Simulation summary

Q: What does LAK on r²SCAN geometries give for crystalline InGaZnO4 (R3m) at a substitutional Ce doping level of 1.4×10²¹/cm³ (Zn-site fraction 11.1%) (layered Ga/Zn ordering, periodically repeated neutral impurities, r2SCAN lattice of the pure host crystal, spin-orbit coupling not included) (remark: not checked against measurements)?
A: The projection of the CBM state onto Ce is 1.1 % and the CBM spin splitting (minority − majority) is 0.008 eV.